DFT results

Formula, Symmetry, Case, Method, Volume [Å³/atom]
cubic Al3RhN, No. 221, -, PET-OMat-S (machine-learned potential), 12.3
Hg2Ga, P-62m, -, PBEsol, 21.9
orthorhombic Cd3Se2Te, No. 36, -1% (010) biaxial strain, PBEsol, 29.8
monoclinic La2LuAlO6, No. 12, "ε_[010] = -1.2%, uniaxial", r2SCAN, 12.7